Simulation summary

With optPBE-vdW, we obtain for the (101) surface plane of tetragonal CaTaGe (space group P4/nmm) (14.3 Å film) a DOS within ~0.2 eV of E$_{F}$ of 0.624 states/eV per atom.